First-principles data

Within r2SCAN, the (100) surface of Nb3Ir [Pm-3n] (ending in Nb over Nb2Ir) is found to have a work function of 3.82 eV.
Within r2SCAN, the (0001) surface of TiVInC [P-3m1] (ending in V over C) is found to have a work function of 4.71 eV.
the Cu2CdGeTeSe3(20-1) surface [Cm, no. 8] (Ge-terminated, with CdSe2 beneath) was studied in r2SCAN+rVV10, where its work function equals 5.15 eV.
Within r2SCAN, the Ca2Ir2Si(001) surface [C2/c, no. 15] (Ca-terminated, with Ir beneath) is found to have a work function of 2.47 eV.